We ran hybrid DFT (HSE06) on LiSnAs (R-3m) and found that its formation energy per atom is -0.4 eV atom⁻¹.

We ran PBEsol+D3 on CdZnS2 (Cm) (remark: doubtful: it includes the strain energy of another functional's geometry) and found that its formation energy per atom is -0.7 eV atom⁻¹.

When WMoGe2Si2 (P4/mmm) is calculated with DFT (r2SCAN), the formation energy per atom is -0.2 eV atom⁻¹.

We ran MACE-MPA-0 (machine-learned potential) on W7Cr6 (R-3m) and found that its formation energy per atom is 0.1 eV atom⁻¹.

We ran hybrid DFT (HSE06) on CaZrP (P4/nmm) (remark: doubtful: it includes the strain energy of another functional's geometry) and found that its formation energy per atom is -1.0 eV atom⁻¹.

When ZrNb4TaGe4 (P4/m) is calculated with DFT (PBEsol), the formation energy per atom is -0.5 eV atom⁻¹.

When barium zirconate (R-3) is calculated with hybrid DFT (HSE06), the formation energy per atom is -3.4 eV atom⁻¹. When BaZrO3 (Pm-3m) is measured, the formation enthalpy is -1779.5 kJ/mol, or -3.6886 eV/atom (298 K).

When CdSn4Se5 (I4/mmm) is calculated with DFT (r2SCAN), the formation energy per atom is -0.5 eV atom⁻¹.